With rMS-RPBEl, we obtain for Hf$_{2}$InAlC [P4/mmm, tetragonal] a formation energy of -0.31 eV per atom.
With rev-vdW-DF2, we obtain for LaRu$_{2}$AsP [I4mm, tetragonal] a calculated band gap of 0.00 eV.
With PET-OMat-S (machine-learned potential), we obtain for Mn$_{2}$Mo [I4/mmm, tetragonal] a volume of 12.9 Å³ per atom.
With HSE06, we obtain for wurtzite gallium arsenide (-1.5% biaxial strain in the (11-20) plane, other dimensions held) a calculated smallest direct gap of 1.433 eV. Measurements on unstrained GaAs (cubic, F-43m) find a band gap of 1.4 eV (298 K).
With SevenNet-0 (machine-learned potential), we obtain for B$_{4}$N$_{2}$AsP [Pm, monoclinic] (at 1.5 GPa) (remark: doubtful: it relaxed to a cell whose proportions differ from the given one's by over 8%) a volume of 8.8 Å³ per atom.
Calculations on Mg$_{2}$HfZr$_{3}$In$_{6}$ [I4mm, tetragonal] with HSE06 yield a density of states within about 0.4 eV of the Fermi level of 0.415 states/eV per atom.
Calculations on Co$_{2}$CuAl$_{3}$ [C2/m, monoclinic] with MACE-MPA-0 (machine-learned potential) yield a shear modulus (Hill average) of 82.61 GPa, a Young's modulus (Hill average) of 213.1 GPa, a highest zone-centre vibration of the computed cell of 349.1 cm⁻¹, a Poisson's ratio (Hill average) of 0.289, a longitudinal speed of sound in a polycrystal of 6.797 km/s and a transverse speed of sound in a polycrystal of 3.700 km/s.
Calculations on TlCu$_{3}$S$_{2}$ [C2/m, monoclinic] with HSE06 (remark: without LO-TO splitting) yield a highest zone-center phonon frequency of 320 cm⁻¹.